Simulation summary

We ran DFT (LDA) on CoAl2 in Cmmm, No. 65 and found that its density of states within about 0.2 eV of the Fermi level is 0.428 states/eV per atom, its shear modulus (Hill average) is 65.82 GPa, its Young's modulus (Hill average) is 173.3 GPa, its Poisson's ratio (Hill average) is 0.317, its longitudinal speed of sound in a polycrystal is 6.932 km/s and its transverse speed of sound in a polycrystal is 3.590 km/s. When NiAs-type PtSn in P63/mmc, No. 194 is calculated with DFT (r2SCAN), the density of states within about 0.2 eV of the Fermi level is 0.349 states/eV per atom and the mean Fermi velocity is 10.15 10⁵ m/s. We ran DFT (r2SCAN) on A15 Ti3Ir and found that its density of states within about 0.2 eV of the Fermi level is 1.254 states/eV per atom. When Nb2C in P-3m1, No. 164 (keeping the Sc2C lattice) is calculated with DFT (r2SCAN), the density of states within about 0.2 eV of the Fermi level is 0.799 states/eV per atom and the mean Fermi velocity is 2.319 10⁵ m/s. We ran rSCAN on Ge2Si3C3Sn2 in P3m1, No. 156 and found that its density of states within about 0.2 eV of the Fermi level is 0.148 states/eV per atom. We ran rev-vdW-DF2 on SnGe5 in Imm2, No. 44 (under biaxial strain of +0.8% in the (100) plane) and found that its density of states within about 0.2 eV of the Fermi level is 0.063 states/eV per atom, its energy relative to the unstrained cell is 1.169 meV/atom and its mean in-plane stress, positive in tension is 0.889 GPa. We ran DFT-PBE on CuCoNi2Al4 in Pmmm, No. 47 ([010] axis strained uniaxially by +1%) and found that its density of states within about 0.2 eV of the Fermi level is 0.463 states/eV per atom. When ZnSiAsSb in R3m, No. 160 is calculated with PBE+D3(BJ), the density of states within about 0.2 eV of the Fermi level is 0.332 states/eV per atom and the mean Fermi velocity is 4.371 10⁵ m/s. When CuFeSe2 in P3m1 (+0.75% biaxial strain in the (0001) plane) is calculated with DFT-PBEsol, the density of states within about 0.2 eV of the Fermi level is 1.058 states/eV per atom, the mean Fermi velocity is 1.882 10⁵ m/s, the spin polarisation near the Fermi level is -38.04 % and the largest spin moment on one atom is 3.077 μB. When rhombohedral Sb in R-3m, No. 166 (+2.4% equibiaxial strain in (0001), other strain components zero) is calculated with DFT-PBE (remark: doubtful: the k-mesh, or the interpolation on it, may be too coarse), the density of states within about 0.2 eV of the Fermi level is 0.067 states/eV per atom. We ran DFT (r2SCAN) on Zr2Rh in I4/mcm (-0.75% biaxial strain in the (001) plane) and found that its density of states within about 0.2 eV of the Fermi level is 1.230 states/eV per atom, its energy relative to the unstrained cell is 1.595 meV/atom and its mean in-plane stress, positive in tension is -1.838 GPa. When NbTi2TaC4 in Pmmm, No. 47 (under an applied pressure of 16 GPa) is calculated with DFT (r2SCAN), the density of states within about 0.2 eV of the Fermi level is 0.355 states/eV per atom.